First-principles data

hydrolysis of the Si-H bond of Si(GeH₃)₂F-H (SiGe cluster model) in water, 3 further explicit waters, in pure water, associative path / ωB97M-V/SMD//B3LYP-D4 (remark: this method missed its lab check; in ωB97M-V/SMD it lies below a neighboring minimum, so is no barrier from that side) / Gibbs free energy of the first transition state (Si-O bond formation and 2 H transfers) relative to the separated reactants at 25 °C 63.8 kJ mol⁻¹
otherwise Cl-covered Si(001)-2×1 with rebonded SB steps, reaction Br* + H* → HBr(g) (recombinative desorption) at two neighbouring rebonded atoms at a step's foot (Si-Br and Si-H), 4.73 nm² cell / transition-state theory on HSE06-D3(BJ)//r²SCAN+rVV10 with a ωB97M-V cluster correction (remark: r2SCAN+rVV10 missed its lab check on barriers; the products lie above the transition state; the saddle may be that of another motion) / log10(k/s⁻¹) at 400 °C -8.0 / log10(k/s⁻¹) at 600 °C -2.9 / log10(k/s⁻¹) at 800 °C 0.3 / log10(k/s⁻¹) at 1000 °C 2.5
reduced-density amorphous InGaZnO₄ (ρ = 5.53 g cm⁻³), In atom (neighbours O at 2.07, 2.12, 2.16, 2.51 and 2.55 Å; nearest metal In at 3.14 Å; 2.01 Å from the defect) with the most spin in its sphere at an O vacancy (charge +1; the missing O was bonded to 3 In; nearest metals In at 1.9 Å, In at 2.0 Å, In at 2.6 Å, Ga at 2.9 Å and In at 3.1 Å) / DFT (r2SCAN) (remark: not checked against measurements; a learned potential made the glass; this method's Ga and In couplings were 30 to 70% too small in two measured radicals; the isotropic part lacks core polarization; this form is never the stable one in HSE06) / a_iso(¹¹⁵In) 2335 MHz / principal ¹¹⁵In hyperfine coupling constant of least magnitude 2268 MHz / principal ¹¹⁵In hyperfine coupling constant of intermediate magnitude 2270 MHz / ¹¹⁵In hyperfine coupling tensor principal component (largest in magnitude) 2469 MHz
defect complex of an O vacancy and 2 N substituted for 2 adjoining O in the vicinity of the a-SiO₂–a-InGaZnO₄ interface (structural model 2), 6.6 Å into the amorphous InGaZnO4 from interface 1 / hybrid DFT (HSE06) (remark: one site in one model; the glass itself may hold the carrier; the defect moves or rebonds away from this site; an unsure charge correction; this method missed its lab check) / (+3/+2) charge transition level above the VBM of amorphous InGaZnO₄ 2.01 eV
single Cu adatom on Cu(111) with 25% of the surface-layer atoms replaced by Ir / r²SCAN+rVV10 (remark: the added element's arrangement is assumed) / nearest-neighbor Ir distance at the lowest-energy site 2.39 angstrom / vertical distance above the outermost atom of the clean surface, at the minimum-energy site 1.85 angstrom / Bader partial charge at the energetically preferred site 0.17 e / adatom local spin magnetic moment, magnitude, by Hirshfeld analysis at the energetically most favourable site 0.00 Bohr magnetons
rhodium (111) surface with adsorbed CH, 1.01 nm² cell / rev-vdW-DF2 / work function for an areal density of 13.9 adsorbates per nm² 3.42 eV / layer-averaged Bader charge of the adsorbates at a surface density of 13.9 nm⁻² -0.25 e / work function for an areal density of 15.9 adsorbates per nm² 3.17 eV / layer-averaged Bader charge of the adsorbates at a surface density of 15.9 nm⁻² -0.25 e
bare Ge(001)-(2×1) surface, biaxial strain +1.5%, reaction Si2H6(g) → SiH3* + SiH3* (dissociative adsorption; the two halves go to facing atoms of two dimer rows) at whichever two nearby dimer atoms give the lowest path (bare Ge and bare Ge), 2.64 nm² cell / RPBE//r²SCAN+rVV10 (remark: not checked against measurements) / E_ads before reaction (negative = bound) 0.37 eV / product energy referenced to the separated reactants, at the energetically preferred site found -1.06 eV
a shorted capacitor of polar (Pca21) ZrO2 (111) between Si-ended CoSi2(111) electrodes, 6 cation planes thick, fluorite-type CoSi2 strained to fit the film, abrupt single-domain model, polarization counted from cubic fluorite, at the interface that the polarization points away from / r²SCAN+rVV10 (remark: not checked against measurements) / areal density of O(film)–Si(electrode) contacts 6.6 per nm² / minimum distance between O in the film and Si in the electrode 1.69 angstrom / interatomic distance averaged over O(film)···Si(electrode) contacts 1.74 angstrom / areal density of Zr(film)–Si(electrode) contacts 19.7 per nm² / minimum distance between Zr in the film and Si in the electrode 3.09 angstrom / interatomic distance averaged over Zr(film)···Si(electrode) contacts 3.28 angstrom
BaPdSb₂ (Cmcm), r2SCAN structure, axes a < c < b / hybrid DFT (HSE06) (remark: without dispersion, so weakly bound layers or chains may lie too far apart) / Sharvin conductance per unit area through the (111) plane 0.297 ×10¹⁵ S/m²
ordered Hf₀.₅Zr₀.₅O₂ (Pc), V_Hf defect, polar orthorhombic phase, Hf and Zr in alternate (001) planes, charge -1, spin 1/2, about C1 symmetry, nucleus: O with 1 O at 1.32 Å, 1 Hf at 2.26 Å and 1 Zr at 2.42 Å, 1.32 Å from the atom with the most spin / DD-PBE0 on HSE06 geometries (remark: the state is in doubt) / ¹⁷O isotropic hyperfine coupling constant -35.2 MHz / A_dip(¹⁷O) (A∥ = A_iso + 2A_dip) -59.8 MHz / ¹⁷O quadrupolar coupling constant CQ -14.2 MHz / atomic spin population (Voronoi partitioning) 0.336 electrons
amorphous MoO₃ slab with a surface OH density of 4.1 per nm², modeling the native oxide on molybdenum, reaction C3H9Si* + H2 → C3H10Si + H* at a full inhibitor layer of (dimethylamino)trimethylsilane (bound by SiMe3(NMe2) + H* → SiC3H9* + C2H7N; 2.7 per nm²), 1.46 nm² cell / HSE06-D3(BJ)//r²SCAN+rVV10 (remark: r2SCAN+rVV10 missed its lab check on layers' densities and losses; one patch of a glass that a learned potential made) / ΔE‡ (from the adsorbed state) 2.36 eV / energy of the transition state with respect to the separated reactants 2.36 eV / E(adsorbed products) − E(separated reactants) 0.94 eV / ΔEr for non-interacting reactants going to non-interacting products 1.53 eV / ΔE_rxn (separated reactants → separated products, surface annealed) 1.08 eV / byproduct desorption energy, E_des 0.59 eV
MoO(PhMe) adsorbed on Mo(110) / rev-vdW-DF2 / total net Bader charge summed over the adsorbate atoms -1.95 e / adsorption-induced work function shift Δφ for a surface area of 1.12 nm² per adsorbate -0.97 eV / ω_max of the adsorbate (harmonic) 3064 1/cm
the gas-phase dissociative electron attachment e⁻ + GeMe3(dmae) → GeMe3⁻ + dmae, dmae: 2-dimethylaminoethoxo / PBE0-D3(BJ)//ωB97X-D3(BJ) (remark: not checked against measurements) / thermochemical threshold at 0 K 2.63 eV
a single Ru adatom on Ru(0001) with Bi in a quarter of its top layer / RPBE (remark: not checked against measurements; the clean slab's structure differs between functionals; the added element's arrangement is assumed) / Ed (hopping, easiest direction) 1.031 eV / exchange diffusion barrier with a surface atom 0.668 eV
thermal ALD of CoSi on Co/Si-terminated CoSi(100) using CoCl₂(tmeda) followed by Si₂H₆, doses: 10 Pa for 2 s then 100 Pa for 10 s, with 5 s purges, tmeda: tetramethylethylenediamine / a mean-field microkinetic model on rev-vdW-DF2 (worse than guessing on published processes) (remark: this model missed its lab check; growth from the precursor alone may be false; the precursor already loosens a ligand as it lands; the model has no sink for the precursor's carbon, so any that stays limits growth; some by-products' volatility is assumed; unlimited, CVD-like growth from an endless supply of gas, off the film's composition, with solid C favoured; the amount may depend on the film's assumed reach) / net Co growth per cycle at 400 °C 39 atoms/nm² / net Si growth per cycle at 400 °C 77 atoms/nm²
isolated system of one neutral niobium atom and one neutral antimony atom, lowest electronic state found, relative to the separate atoms / scalar-relativistic CCSD(T) (remark: not checked against measurements) / pair potential V(r) at r = 0.4 Å 5678.7 eV / pair potential V(r) at r = 0.45 Å 4062.2 eV / pair potential V(r) at r = 0.5 Å 3014.6 eV / pair potential V(r) at r = 0.6 Å 1740.1 eV / pair potential V(r) at r = 0.7 Å 1019.0 eV / pair potential V(r) at r = 0.8 Å 604.9 eV